DFT results

Formula & Symmetry & Case & Method & Result \\
\hline
SrAgSbSe3 & No. 11 & - & r2SCAN+rVV10 & hole mass (along b) 0.44 m_e; hole mass (along a) 3.2 m_e \\
CsLaCdTe3 & Cmcm & - & r2SCAN+rVV10 & calculated least direct gap slope with log volume 0.22 eV; hydrostatic bulk modulus 18.5 GPa \\
TaCuGe & Pnma & - & r²SCAN & calculated band gap 0.00 eV \\
Sr2CuZn7 & P-4m2 & - & r²SCAN & field gradient Vzz (Sr) -0.59 ×10²¹ V/m²; field gradient's asymmetry (Sr) 0.01; quadrupole coupling size (Sr) 4.37 MHz; highest NQR line (Sr) 0.728 MHz; field gradient Vzz (Cu) 3.30 ×10²¹ V/m²; field gradient's asymmetry (Cu) 0.00 \\
Ca2In3Bi3 & No. 47 & - & r2SCAN+rVV10 & plasma frequency 5.72 eV; rms Fermi velocity 9.27 ×10⁵ m/s; resistivity times mean free path 14.8 ×10⁻¹⁶ Ω m²; lowest plasma frequency 4.91 eV; highest plasma frequency 6.29 eV; resistivity times mean free path along best axis 12.8 ×10⁻¹⁶ Ω m² \\
La5ZnSn3 & No. 193 & - & r²SCAN & formation energy -0.76 eV per atom \\
La2Zn3 & No. 63 & - & r²SCAN & elastic constant (C44) 26.2 GPa; elastic constant (C55) 18.5 GPa; elastic constant (C66) 8.8 GPa \\
Sr4HgI8 & No. 8 & - & r2SCAN+rVV10 & energy above hull 63 meV/atom; cohesive energy 3.28 eV/atom; density 4.23 g/cm³; formation energy with spin-orbit coupling -1.707 eV/atom \\
BaAg2O4 & No. 88 & - & r²SCAN & field gradient Vzz (Ag) 2.69 ×10²¹ V/m²; field gradient's asymmetry (Ag) 0.83; field gradient Vzz (Ba) 2.30 ×10²¹ V/m²; field gradient's asymmetry (Ba) 0.00; quadrupole coupling size (Ba) 13.1 MHz; highest NQR line (Ba) 6.55 MHz \\
Nb3Mn & No. 71 & - & r²SCAN & bulk modulus 126 GPa \\
CaYRu2In4 & No. 38 & Ru-99 Mossbauer data & r²SCAN & mean isomer shift against Ru metal -0.41 mm/s \\
CdCrO4 & No. 63 & - & r²SCAN & electrons per atom (filled shells, Cd 4d) 9.9; band centre from the valence band top (filled shells, Cd 4d) -6.21 eV; electrons per atom (filled shells, Cr 3d) 3.9; band centre from the valence band top (filled shells, Cr 3d) -3.80 eV; electrons per atom (filled shells, O 2p) 4.8; band centre from the valence band top (filled shells, O 2p) -2.37 eV \\